First-principles data

compound & system & method & W-F separation at the saddle point (bond formed in the reaction) [angstrom] & W-F separation at the saddle point (bond broken in the reaction) [angstrom] & lower bound on the magnitude of the transition-state imaginary frequency [cm-1] \\
\hline
W(110) with 0.9 F per nm² on its terrace & etch step *WOF3 + *F → WOF4(g) (the W is an adatom, and takes F from the terrace), 1.13 nm² cell & r²SCAN+rVV10 & 2.07 & 3.35 & 66 \\